According to DFT (PBE), monoclinic In₄GaAlAs₆ (Cm) has an average distance from As to its 4 nearest neighbors of 2.616 angstrom.

According to DFT (PBE), monoclinic In₄GaAlAs₅P (Cm) has an average distance from As to its 4 nearest neighbors of 2.602 angstrom and an average distance from P to its 4 nearest neighbors of 2.587 angstrom.